At the GGA-PBEsol level, BCu₂GaS₄ (space group Ama2) shows a volume of 16 Å³/atom.
According to HSE, a (110)-oriented CoH₆Rb₃ surface (space group Fm-3m) (11.9 Å film) has an electron affinity of 1.3 eV.